Computed values

[PBEsol at r²SCAN's lattice] monoclinic Ga2O3, lithium–silicon complex (LiGa–SiGa), q = +1, 4-coordinate Ga site, point group C1: average Si–O bond length over 2 bonds to the defect Si = 1.642 Å